Computed values

Y2Sc3AlIn2N8 (Pmm2) / PBEsol (remark: doubtful: it includes the strain energy of another functional's geometry) / energy of mixing from Y2Sc3In3N8 and Y2Sc3Al3N8 in the Pmm2 structure 3.637 meV/atom